* tetragonal lithium zirconium tungsten oxide Li2ZrWO6 [P4/m]: PBEsol V/N 11.6 Å3/atom